At the DFT-r2SCAN level, Ru-Si divacancy in ruthenium silicide Ru₂Si (Pnma, #62) (remark: not checked against measurements; its lowest form is 2 × Ru vacancy plus Ru on Si's site; a lower path may exist; uses lower magnetic states in which it wasn't relaxed) shows a migration volume (along c) of 0.4 Å³, a Vineyard attempt frequency (along c) of 450 THz and a magnitude of the saddle's imaginary frequency (along c) of 3.9 THz.

At the DFT-PBEsol level, antipolar Pbca-HfO₂ with 12.5% of the host cations replaced by lanthanum and 3.12% of the oxygen sites left vacant to compensate (zero stress, one Hf₂₈La₄O₆₂ special quasirandom structure (SQS)) (remark: not checked against measurements) shows an energy relative to the polar Pca21 phase of -1.5 meV per formula unit.

At the harmonic transition-state theory on optB88-vdW//rev-vdW-DF2 level, the reaction NH₃* + Cl* → NH₂* + HCl* on Rh(111) precovered with 6.0 Cl per nm² (slab area 1.01 × 10⁻¹⁴ cm² per cell) (remark: the same calculation in rev-vdW-DF2 missed its lab check on clean surfaces' barriers) shows a log10 of the forward rate constant in s⁻¹ (200 °C, per site at unit coverages) of -7.5, a log10 of the forward rate constant in s⁻¹ (300 °C, per site at unit coverages) of -4.1, a log10 of the forward rate constant in s⁻¹ (400 °C, per site at unit coverages) of -1.6 and a log10 of the backward rate constant in s⁻¹ (300 °C, per site at unit coverages) of 7.4.

According to ωB97X-D3(BJ), gaseous AsH2(SMe)⁻ (doublet, anion of: (methanethiolato)arsine) has a zero-point energy of 1.412 eV, a lowest harmonic wavenumber of 58 cm-1 and a highest harmonic wavenumber of 3087 cm-1.